{"formula": "Nb", "sg": "Pm-3n", "case": "no spin", "xc": "r²SCAN", "density [g/cm^3]": 8.34, "atomisation energy per atom [eV per atom]": 6.33, "D(E_F) [per eV per atom]": 1.29, "measured": "Nb (Im-3m): cohesive energy = 733 kJ/mol (sublimation enthalpy to atoms); Nb (bcc, Im-3m): density = 8.6 g/cm³ (293 K)"}
{"formula": "Cu₃VO₆", "sg": "#36", "xc": "r2SCAN+U", "density [g/cm^3]": 4.47, "signed distance to the hull of all other phases (positive above) [meV/atom]": 87}
{"formula": "KZn₄Sb₃O₁₂", "sg": "#146", "xc": "r²SCAN", "density [g/cm^3]": 5.67, "signed distance to the hull of all other phases (positive above) [meV/atom]": -17, "atomisation energy per atom [eV per atom]": 4.07}
{"formula": "CuCrSbO₆", "sg": "#102", "xc": "r2SCAN+U", "density [g/cm^3]": 6.01, "signed distance to the hull of all other phases (positive above) [meV/atom]": 55}
{"formula": "In₁₅AlTe₈S₁₆", "sg": "#8", "xc": "HSEsol", "density [g/cm^3]": 4.44, "signed distance to the hull of all other phases (positive above) [meV/atom]": 29}
{"formula": "Fe₃Co₄Si", "sg": "#139", "xc": "r²SCAN", "density [g/cm^3]": 7.99, "signed distance to the hull of all other phases (positive above) [meV/atom]": 13, "atomisation energy per atom [eV per atom]": 4.99, "D(E_F) [per eV per atom]": 0.22}
{"formula": "HfTaC₂", "sg": "#166", "xc": "r²SCAN", "density [g/cm^3]": 13.55, "signed distance to the hull of all other phases (positive above) [meV/atom]": 19, "atomisation energy per atom [eV per atom]": 8.30, "D(E_F) [per eV per atom]": 0.20, "measured": "Ta0.5Hf0.5C (alloy, rock salt, Fm-3m): density = 13.6 g/cm³ (X-ray diffraction)"}
{"formula": "InSe₃", "sg": "#1", "xc": "r2SCAN+rVV10", "density [g/cm^3]": 5.05, "signed distance to the hull of all other phases (positive above) [meV/atom]": 63, "atomisation energy per atom [eV per atom]": 3.05}
{"formula": "double perovskite Ca₃WO₆", "xc": "r²SCAN", "density [g/cm^3]": 5.18, "signed distance to the hull of all other phases (positive above) [meV/atom]": 8, "atomisation energy per atom [eV per atom]": 6.19}
{"formula": "YCoGe", "sg": "#62", "xc": "r2SCAN+rVV10", "density [g/cm^3]": 6.93, "signed distance to the hull of all other phases (positive above) [meV/atom]": 22, "atomisation energy per atom [eV per atom]": 5.11, "D(E_F) [per eV per atom]": 0.41}
{"formula": "Co4Rh", "sg": "I4/m", "xc": "r²SCAN", "density [g/cm^3]": 9.60, "signed distance to the hull of all other phases (positive above) [meV/atom]": -4, "atomisation energy per atom [eV per atom]": 4.89, "D(E_F) [per eV per atom]": 0.76}
{"formula": "La₁₆ZnSi₁₁", "sg": "#81", "case": "spin-paired calculation", "xc": "r²SCAN", "density [g/cm^3]": 5.30, "atomisation energy per atom [eV per atom]": 4.84, "D(E_F) [per eV per atom]": 0.619}
{"formula": "MnB2O4", "sg": "P21/c", "xc": "r2SCAN+U", "density [g/cm^3]": 4.00, "signed distance to the hull of all other phases (positive above) [meV/atom]": 20}
{"formula": "Na₃Ga₃Te₂O₁₂ garnet", "xc": "r²SCAN", "density [g/cm^3]": 5.09, "signed distance to the hull of all other phases (positive above) [meV/atom]": -34, "atomisation energy per atom [eV per atom]": 4.27}
{"formula": "Nb₃P", "sg": "#86", "case": "spin-paired calculation", "xc": "r²SCAN", "density [g/cm^3]": 7.82, "atomisation energy per atom [eV per atom]": 6.40, "D(E_F) [per eV per atom]": 0.632, "measured": "Nb3P (P42/n): density = 7.875 g/cm³ (X-ray)"}
{"formula": "La₃AuO", "sg": "#221", "xc": "r2SCAN+rVV10", "density [g/cm^3]": 8.50, "signed distance to the hull of all other phases (positive above) [meV/atom]": 113, "atomisation energy per atom [eV per atom]": 5.38, "D(E_F) [per eV per atom]": 0.73}